Within r2SCAN+rVV10, tetragonal GaBa3Te4Cl in I4/mcm is found to have a volumetric mass density of 5.45 g/cm³, an E_hull (compound itself excluded from the hull) of 32 meV atom⁻¹ and a crystal binding energy relative to isolated atoms of 4.11 eV/atom.